With r2SCAN, we obtain for a neutral Al vacancy in Sr3Al2SnO9 (P-3m1) (45-atom cell) an average outward displacement of the defect's nearest neighbors of 0.165 Å and a maximum change in position of a host atom of 0.245 Å.
Calculations on TaCrN (P31m, no. 157) with SevenNet-0 (machine-learned potential) yield a G_Hill of 71.82 GPa, a modulus of elasticity (Hill average) of 198.0 GPa, an elastic stiffness coefficient c11 of 365.9 GPa, an elastic stiffness coefficient c12 of 239.7 GPa, an elastic stiffness coefficient c13 of 221.1 GPa and an elastic stiffness coefficient c33 of 354.4 GPa.
Calculations on Mg3Y3Ir2Au (P-62m) with v2-sregTM yield an average DOS within approximately ±0.2 eV of the Fermi level of 0.637 states/eV per atom.
With revTPSS, we obtain for a Sb-on-Te substitution (Sb_Te) in a sheet of tungsten ditelluride (WTe₂) (1 in 24) (remark: doubtful) a work function Φ of 4.98 eV.
Calculations on the (001) surface of BaTiO3 (C2/c) (8.9 Å film) with MACE-MPA-0 (machine-learned potential) yield an E_surf of 0.60 J/m².
Calculations on the Ru₄Rh₅ (100) surface (I4/mmm, no. 139) (8.0 Å film) with HSE06 yield a theoretical Eg of 0.00 eV.
Calculations on a Ge-on-In substitution (Ge_In) in LaZnIn (P6₃mc, no. 186) (1 in 8) with r2SCAN+SOC (remark: doubtful: it includes the strain energy of another functional's geometry) yield a substitution energy E_sub of -0.12 eV.
Calculations on HfTi₅CuTe₂ (Amm2, no. 38) with HSE06 yield an E_f of -0.38 eV/atom.
With HSE06, we obtain for an Ag-on-Nb substitution (Ag_Nb) in M-yttrium niobate (1 in 4) a lattice parameter a of 6.895 Å, a lattice parameter b of 10.89 Å, a c-axis length of 5.042 Å, a doped-site bond distance d_avg, averaged over the 4 nearest neighbours of 1.972 Å and a ΔV_atom/V_atom of -0.325 %.
Calculations on the BaAgBiSe₃ (010) surface (P2₁/m, no. 11) (6.4 Å film) with SCAN+rVV10 yield an electron affinity χ of 3.58 eV.
With PBEsol, we obtain for Ga2GeTe (I-42d) (remark: doubtful: the gap is so narrow that the bands may be inverted) a conduction-band effective mass of 0.02 m0.
With r2SCAN, we obtain for the (001) surface of FeSbTe (P21/c) (11.7 Å film) a VBM depth below vacuum of 4.75 eV.
Calculations on a neutral interstitial O atom (Oᵢ) in In₄As₃Sb (P1, no. 1) (32-atom cell, from the pure elements) with TPSS (remark: doubtful: it includes the strain energy of another functional's geometry) yield a defect formation energy of -0.91 eV.
With PBEsol, we obtain for Ba₂CaFeO₆ (Fm3̄m, no. 225) an average DOS within approximately ±0.2 eV of the Fermi level of 0.435 states/eV per atom, a degree of spin polarisation around EF of -91.66 %, a G_Hill of 60.04 GPa, a modulus of elasticity (Hill average) of 154.5 GPa, an elastic stiffness coefficient c11 of 230.3 GPa and an elastic stiffness coefficient c12 of 65.56 GPa.
Calculations on Ti₃Pd₄In₂ (P3̄m1, no. 164) with PBEsol yield an average DOS within approximately ±0.2 eV of the Fermi level of 0.821 states/eV per atom, a degree of spin polarisation around EF of 7.18 %, a G_Hill of 25.88 GPa, a modulus of elasticity (Hill average) of 73.51 GPa, an elastic stiffness coefficient c11 of 240.2 GPa and an elastic stiffness coefficient c12 of 128.1 GPa.
Calculations on Co₃RuNi₂Ga₆ (I4mm, no. 107) with PET-OMat-S (machine-learned potential) yield a G_Hill of 57.96 GPa, a modulus of elasticity (Hill average) of 155.7 GPa, a highest zone-center phonon frequency of the computed cell of 258.1 cm^-1, a Hill-averaged Poisson ratio of 0.343, a longitudinal wave speed cL in a polycrystal of 5.189 km/s and an aggregate shear-wave velocity VS of 2.534 km/s.